First-principles data

Formula  Space group  Theory  Result
Zr3C  C2/m  HISS  calculated band gap 0.00 eV
SrCd5Se6  C2/m  DFT-PBEsol  elastic Debye temperature 241.0 K